Computed values

*CH3C(CH3)NH → *CH3C(CH3)N + *H on Ni2Al3(10-11) (Al-terminated) / RPBE//rev-vdW-DF2 (remark: the surface itself rearranges) / intrinsic activation energy of the surface step, from the adsorbed reactant: 1.62 eV / ETS relative to the gas-phase reactant: 0.27 eV